PBEsol gives SnGeHgO2Cl2 (Cm) a lowest optical phonon at the zone centre (negative if imaginary) of -87.74 cm⁻¹, a mean electronic relative permittivity of 5.650 and a long-wavelength refractive index (mean over directions) of 2.377. r²SCAN gives Mn<sub>4</sub>Pd<sub>3</sub>Pt (P4/mmm, #123) (remark: not the ground state) a lowest optical phonon at the zone centre (negative if imaginary) of 65.43 cm⁻¹. PET-OMat-S (machine-learned potential) predicts that As<sub>4</sub>In<sub>5</sub>Sb (I-4, #82) has a lowest optical phonon at the zone centre (negative if imaginary) of 53.12 cm⁻¹, a mean lattice thermal conductivity at 300 K of 11.37 W/(m K), a lattice thermal conductivity across the c axis at 300 K of 11.54 W/(m K), a lattice thermal conductivity along the c axis at 300 K of 11.02 W/(m K) and a mean lattice thermal conductivity at 300 K with a single isotope of each element of 11.39 W/(m K). PBEsol gives orthorhombic BaCaSn2O6 (Imm2, No. 44) a lowest optical phonon at the zone centre (negative if imaginary) of -90.97 cm⁻¹, a mean electronic relative permittivity of 4.696 and a long-wavelength refractive index (mean over directions) of 2.167. EAM (force field) gives Zr2Al (I4/mcm) (+1.5% uniaxial strain along [100]) a lowest optical phonon at the zone centre (negative if imaginary) of 66.92 cm⁻¹. HSE06 predicts that CuMgPd<sub>2</sub> (Fm-3m, #225) has a lowest optical phonon at the zone centre (negative if imaginary) of 141.7 cm⁻¹. Experiment gives TaGe0.5Si1.5 (alloy, P6222) a resistivity of 73 μΩ cm (298 K). PBEsol predicts that Ta2GeSi3 (P4/nmm) has a lowest optical phonon at the zone centre (negative if imaginary) of 114.5 cm⁻¹, a resistivity from phonons at 300 K (in the basal plane) of 9.323 μΩ cm, a resistivity from phonons at 300 K (along c) of 13.13 μΩ cm, an electron-phonon coupling constant λ of 0.275 and an electrons' mean free path at 300 K of 13.44 nm. HSE06 gives Al<sub>5</sub>Zn<sub>3</sub> (Cmmm, #65) a lowest optical phonon at the zone centre (negative if imaginary) of 89.81 cm⁻¹.